Formula & Case & Functional & Remark & Minimum interatomic distance between Cl of the adsorbed molecule and W of the substrate surface [angstrom] & Minimum interatomic distance between Mo of the adsorbed molecule and W of the substrate surface [angstrom] & Δz of the precursor's Mo from the undisturbed layer's top heavy atom, positive above it [angstrom] & net QTAIM (Bader) charge of the adsorbed species [e] \\
\hline
W (110), bare & MoCl5 adsorbed on a full inhibitor layer of acetone (bound by acetone → C3H5O* + ½ H2; 4.7 per nm²), less one molecule per cell,, 1.48 nm² cell & r2SCAN+rVV10 & the inhibitors move aside, over an unknown barrier & 2.40 & 2.81 & -0.8 & -1.51 \\